With r2SCAN+rVV10, we obtain for tetragonal Mo2BiNaO8 (I-4) (remark: no self-trapped carrier was found) a stabilisation energy of the self-trapped hole relative to the delocalised hole of 0.00 eV.

With r2SCAN+rVV10, we obtain for monoclinic ScRb3Br6 (P2_1/c) a stabilisation energy of the self-trapped hole relative to the delocalised hole of 0.73 eV and a self-trapped hole level depth of 2.22 eV.

Calculations on Mg4ZnS5 (P21) with DFT-r2SCAN (remark: no self-trapped carrier was found) yield a stabilisation energy of the self-trapped hole relative to the delocalised hole of 0.00 eV.

Calculations on monoclinic BeAs2O6 (C2) with DFT-r2SCAN yield a stabilisation energy of the self-trapped hole relative to the delocalised hole of 0.78 eV, a self-trapped hole level depth of 2.10 eV and an O-site self-trapped hole (STH) level above the valence band edge of 2.10 eV.

Calculations on tetragonal AlNaSiSe4 (I-4) with DFT-r2SCAN yield a stabilisation energy of the self-trapped hole relative to the delocalised hole of 0.26 eV and a self-trapped hole level depth of 0.90 eV.

With r2SCAN+rVV10, we obtain for orthorhombic Cs2GeCl4 (Pnma) a stabilisation energy of the self-trapped hole relative to the delocalised hole of 1.17 eV and a self-trapped hole level depth of 2.64 eV.

With DFT-r2SCAN, we obtain for monoclinic Ta4Na6O13 (P2_1) a stabilisation energy of the self-trapped hole relative to the delocalised hole of 0.93 eV and a self-trapped hole level depth of 2.47 eV.

Calculations on tetragonal PdRb2H4 (P4_2/mnm) with DFT-r2SCAN yield a stabilisation energy of the self-trapped hole relative to the delocalised hole of 0.72 eV and a self-trapped hole level depth of 2.20 eV.